DFT results

Sc2Sb2S3Te3 (space group Cm), sheet, 1 layer / rev-vdW-DF2 (remark: doubtful: it includes the strain energy of another functional's geometry) / formation energy per atom -0.78 eV per atom
ordered Hf0.75Zr0.25S1.25Se0.75 (space group Pm, #6), 2D sheet, layer number N = 1 / rev-vdW-DF2 (remark: doubtful: it includes the strain energy of another functional's geometry) / formation energy per atom -1.56 eV per atom
ordered Hf0.5Zr0.5N (space group P-3m1, #164) / DFT-PBEsol / formation energy per atom -1.98 eV per atom
Pb3SiGe4 (space group P-43m) / DFT-r2SCAN / formation energy per atom 0.22 eV per atom